First-principles data

crystal, symmetry, case, functional, ²⁵Mg NQCC [MHz], spin density integrated over the atom's Voronoi cell [electrons]
MgO, Fm-3m, "B on Mg's site next to B on Mg's site, charge -1, spin 1/2, about C2v symmetry, nucleus: Mg with 6 O at 2.03 to 2.18 Å, 2.67 Å from the atom with the most spin, mean of 4 alike", r2SCAN on HSE06 geometries, 5.80, 0.002